1. single Ag adatom on free-standing pristine monolayer h-BN under 6% biaxial tensile strain: RPBE on r2SCAN+rVV10 geometries (remark: not checked against measurements) penetration barrier through the sheet from the landing site 6.78 eV
2. one titanium atom on an unsupported 1T-phase ZrS₂ monolayer with one sulfur vacancy on the upper side: rev-vdW-DF2 on r2SCAN+rVV10 geometries (remark: not checked against measurements; may not be converged; a trap on the path costs more to leave; from below, a trap on the path costs more to leave) penetration barrier from above, relative to the landing site 0.76 eV, energy barrier for penetration through the sheet from below, measured from the landing site 1.76 eV
3. single Bi atom on freestanding graphene with a divacancy whose 4 edge carbons each bind a single H: HSE06+rVV10 on r2SCAN+rVV10 geometries (remark: not checked against measurements) penetration barrier through the sheet from the landing site 3.75 eV
4. lone ruthenium adatom on suspended monolayer 1H-TaS₂ with one oxygen dopant replacing an S atom of the upper face: rev-vdW-DF2 (remark: not checked against measurements; a trap on the path costs more to leave; from below, a trap on the path costs more to leave) penetration barrier from above, relative to the landing site 1.98 eV, energy barrier for penetration through the sheet from below, measured from the landing site 2.54 eV
5. single W adatom on suspended graphene containing a triple vacancy: rev-vdW-DF2 on r2SCAN+rVV10 geometries (remark: not checked against measurements; may not be converged; leaving the opening costs more) penetration barrier through the sheet from the landing site 0.33 eV
6. single Re atom on unsupported 1H-phase WSe₂ monolayer with one W atom removed: r2SCAN+rVV10 (remark: not checked against measurements; the atom falls into the opening, which then holds it; leaving the opening costs more) penetration barrier from above, relative to the landing site 0.00 eV, energy barrier for penetration through the sheet from below, measured from the landing site 0.00 eV
7. one Ta atom on suspended single-layer 1T-TiS₂ with a closest-spaced pair of V_S, one per face: HSE06+rVV10 on r2SCAN+rVV10 geometries (remark: not checked against measurements; the empty opening is metastable; a trap on the path costs more to leave; assumes that the spin changes freely) penetration barrier through the sheet from the landing site 0.84 eV
8. one Ni atom on free-standing monolayer 1T-SnS2 with two S vacancies, one in each face and as close as they can be: rev-vdW-DF2 on r2SCAN+rVV10 geometries (remark: not checked against measurements) penetration barrier through the sheet from the landing site 1.49 eV
9. single iron adatom on a suspended hexagonal SiO₂ bilayer without defects: HSE06+rVV10 on r2SCAN+rVV10 geometries (remark: not checked against measurements) penetration barrier through the sheet from the landing site 0.56 eV
10. one Fe atom on suspended single-layer 1T-ZrS₂ with a closest-spaced pair of V_S, one per face: r2SCAN+rVV10 (remark: not checked against measurements; the empty opening is metastable; assumes that the spin changes freely) penetration barrier through the sheet from the landing site 1.54 eV
11. one Pt atom on suspended graphene with a V2 defect whose 4 dangling-bond atoms are exchanged alternately for N and O: HSE06+rVV10 on r2SCAN+rVV10 geometries (remark: not checked against measurements; a trap on the path costs more to leave; leaving the opening costs more; this method shows no barrier at that structure) penetration barrier through the sheet from the landing site -0.02 eV
12. lone copper adatom on suspended monolayer 1H-MoTe₂ with one oxygen dopant replacing an Te atom of the upper face: rev-vdW-DF2 on r2SCAN+rVV10 geometries (remark: not checked against measurements) penetration barrier from above, relative to the landing site 0.82 eV, energy barrier for penetration through the sheet from below, measured from the landing site 0.73 eV
13. single Mo atom on freestanding pristine monolayer 1H-WSe₂: r2SCAN+rVV10 (remark: not checked against measurements; a trap on the path costs more to leave; assumes that the spin changes freely) penetration barrier through the sheet from the landing site 1.22 eV
14. one Ca adatom on free-standing monolayer 1H-MoS₂ with a 21.8° pentagon/heptagon tilt grain boundary (S-S bonded): r2SCAN+rVV10 (remark: not checked against measurements) penetration barrier through the sheet from the landing site 2.91 eV
15. one Sb atom on free-standing monolayer 1H-TaS2 with one Ta vacancy: RPBE on rev-vdW-DF2 geometries (remark: not checked against measurements; a trap on the path costs more to leave; leaving the opening costs more) penetration barrier through the sheet from the landing site 1.13 eV
16. single Pt atom on freestanding 1H-NbS₂ monolayer with one S vacancy in the top S layer: RPBE on rev-vdW-DF2 geometries (remark: not checked against measurements; from below, a trap on the path costs more to leave) penetration barrier from above, relative to the landing site 2.16 eV, energy barrier for penetration through the sheet from below, measured from the landing site 0.93 eV
17. Ru on pristine free-standing 1L h-BN (single atom): rev-vdW-DF2 on r2SCAN+rVV10 geometries (remark: not checked against measurements; the top is a crossing of two electronic states) penetration barrier through the sheet from the landing site 4.95 eV
18. one Cr atom on a free-standing 1H-MoSe₂ monolayer with an Se tetravacancy, two adjacent sites vacant in both the top and bottom faces: HSE06+rVV10 on r2SCAN+rVV10 geometries (remark: not checked against measurements; assumes that the spin changes freely; leaving the opening costs more) penetration barrier through the sheet from the landing site 0.47 eV, permeation barrier across the sheet, referenced to the lowest-energy site 0.48 eV
19. one Sr atom on free-standing graphene with a four-atom hole (one C and its three neighbours) whose 6 rim atoms each carry one H: r2SCAN+rVV10 (remark: not checked against measurements; leaving the opening costs more) penetration barrier through the sheet from the landing site 0.91 eV
20. one Al atom on free-standing monolayer h-BN with a single B vacancy, at 4% biaxial tension: r2SCAN+rVV10 (remark: not checked against measurements; the atom falls into the opening, which then holds it; leaving the opening costs more) penetration barrier through the sheet from the landing site 0.00 eV
21. lone Au atom on a substrate-free pristine 1T-TiS₂ single layer: rev-vdW-DF2 on r2SCAN+rVV10 geometries (remark: not checked against measurements) penetration barrier through the sheet from the landing site 1.99 eV
22. single In atom on free-standing monolayer 1H-MoS₂ with a V_MoS6 vacancy complex (one Mo and its six S neighbours missing): r2SCAN+rVV10 (remark: not checked against measurements; the empty opening is metastable; the atom falls into the opening, which then holds it; leaving the opening costs more) penetration barrier through the sheet from the landing site 0.00 eV
23. Nb on free-standing divacancy graphene: HSE06+rVV10 on r2SCAN+rVV10 geometries (remark: not checked against measurements; leaving the opening costs more) penetration barrier through the sheet from the landing site 2.20 eV
24. one Re atom on free-standing graphene with a single C vacancy: r2SCAN+rVV10 (remark: not checked against measurements; assumes that the spin changes freely; leaving the opening costs more) penetration barrier through the sheet from the landing site 3.68 eV